r2SCAN meta-GGA gives polar orthorhombic (Pca21) Hf0.5Zr0.5O2 with Sc on 6.25% of the cation sites and compensating vacancies on 1.56% of the O sites ((001) film at +2% biaxial strain, one quasi-random Hf15Zr15Sc2O63 cell) (remark: not checked against measurements) a unit-cell parameter a of 5.362 Å, a b of 5.152 Å and a c-axis lattice constant of 5.033 Å.

r²SCAN+rVV10 predicts that (Al, Ta) co-doped rutile TiO2 with 1 Al and 1 Ta on Ti sites in 8 formula units (most stable configuration found, (101)-oriented film pseudomorphic on RuO2, P1 symmetry, axes of the ideal rutile cell) (remark: not checked against measurements; for one orientation of the dopants) has a cell parameter a of 4.604 Å, a lattice constant b of 4.466 Å, a c lattice parameter of 2.967 Å, a V/f.u. of 30.50 Å³ and a maximum deviation of the cell angles from 90° of 0.8 deg.

r2SCAN meta-GGA predicts that zinc blende GaN with Lu on 16.7% of the cation sites (stress-free, one quasi-random Ga40Lu8N48 cell) (remark: not checked against measurements) has a unit-cell parameter a of 4.600 Å.

r2SCAN meta-GGA predicts that h-BN-like AlN with 8.33% Lu substitution on the cation sublattice, layers constrained to be planar (pinned to the wurtzite polymorph's (0001) surface mesh, biaxial in-plane strain of +3%, cation disorder from a single Al44Lu4N48 SQS) (remark: not checked against measurements) has a unit-cell parameter a of 3.255 Å and a c-axis lattice constant of 4.336 Å.

DFT (PBEsol) gives dysprosium-doped Hf0.5Zr0.5O2 in the polar Pca2_1 phase, Dy on 18.8% of cation sites with compensating V_O on 4.69% of O sites (stress-free, Hf13Zr13Dy6O61 SQS supercell, one configuration) (remark: not checked against measurements; the polar phase is strongly distorted; a more distorted form of the stress-free polar phase is lower) a unit-cell parameter a of 5.231 Å, a b of 5.123 Å and a c-axis lattice constant of 5.130 Å.

DFT (PBEsol) gives B1-phase Ga0.75Sc0.25N with Lu occupying 12.5% of cation sites (stress-free, Ga30Sc12Lu6N48 SQS supercell, one configuration) (remark: not checked against measurements) a unit-cell parameter a of 4.368 Å.

r2SCAN meta-GGA predicts that rock salt GaN with Zn on 16.7% of the cation sites and Hf on 16.7% of the cation sites (stress-free, one quasi-random Ga32Zn8Hf8N48 cell) (remark: not checked against measurements) has a unit-cell parameter a of 4.314 Å.

DFT-LDA predicts that strontium-doped Hf0.5Zr0.5O2 in the polar Pca2_1 phase, Sr on 9.38% of cation sites with compensating V_O on 4.69% of O sites (stress-free, Zr15Hf14Sr3O61 SQS supercell, one configuration) (remark: not checked against measurements) has a unit-cell parameter a of 5.209 Å, a b of 5.047 Å and a c-axis lattice constant of 5.099 Å.

r²SCAN+rVV10 predicts that a (001) MgO/CaO superlattice in the rock-salt structure (2/2 cation-plane stacking, stress-free, P4/nmm, pseudocubic a ≤ b) (remark: not checked against measurements) has a cell parameter a of 4.570 Å, a lattice constant b of 4.570 Å, a c lattice parameter of 4.451 Å and a V/f.u. of 23.24 Å³.

r2SCAN meta-GGA gives Al7Au3Lu (R-3c) a unit-cell parameter a referred to hexagonal axes of 8.018 Å and a hexagonal lattice constant c of 20.892 Å.

DFT (PBEsol) gives h-BN-like Al0.67Sc0.33N with 4.17% La substitution on the cation sublattice, layers constrained to be planar (stress-free, Al30Sc16La2N48 SQS supercell, one configuration) (remark: not checked against measurements) a unit-cell parameter a of 3.470 Å and a c-axis lattice constant of 4.356 Å.

Experimentally, CuAl2 (I4/mcm) has a = 6.06, c = 4.87 Å (θ). RPBE gives theta-CuAl2 (I4/mcm) an a-axis lattice constant of 6.1073 Å and a c lattice constant of 4.9126 Å.

As measured, Si (Fd-3m) has a = 5.43 Å (face-centred cubic). r2SCAN meta-GGA gives diamond cubic Si (Fd-3m) an a-axis lattice constant of 5.440 Å.

Experiment gives SnNi3 (P63/mmc) a = 5.286, c = 4.243 Å (DO19 (r)). r2SCAN meta-GGA gives SnNi3 (P6_3/mmc) an a-axis lattice constant of 5.2449 Å and a c lattice constant of 4.2072 Å.

DFT-LDA gives Pca2₁ HfO2 with 12.5% Ce on the cation sites ((001) film, biaxial strain ε = +2%, one quasi-random cation arrangement in a Hf28Ce4O64 cell) (remark: not checked against measurements) a unit-cell parameter a of 5.322 Å, a b of 5.133 Å and a c-axis lattice constant of 4.990 Å.

DFT (PBEsol) predicts that wz-AlN with a cation-site Gd concentration of 33.3% ((0001) film, biaxial strain ε = +1%, one quasi-random cation arrangement in an Al32Gd16N48 cell) (remark: not checked against measurements) has a unit-cell parameter a of 3.388 Å and a c-axis lattice constant of 5.165 Å.